{"formula": "TiOBr (titanium(III) oxybromide)", "sg": "No. 59", "case": "point defect Cl_Br, 1/8 substitution", "xc": "LDA", "remark": "doubtful: the average over energy may be far from the value at the Fermi level itself, and can even change the other way", "average DOS within approximately ±0.4 eV of the Fermi level [states/eV per atom]": 0.522}